DFT results

Task: estimate the DFT (r2SCAN) result for Si-doped Σ11 (113)[1-10] symmetric tilt grain boundary in fcc Rh (most stable interstitial site, one solute atom per 0.84 nm²) (remark: this method missed its lab check).
Answer: segregation energy from a substitutional site in bulk Rh (negative if bound) 0.69 eV